Calculated properties

Crystal & Space group & Functional & Atomic volume [Å3/atom] \\
\hline
Li$_3$B$_{13}$N$_{13}$ & Pm & r2SCAN+rVV10 & 8.9 \\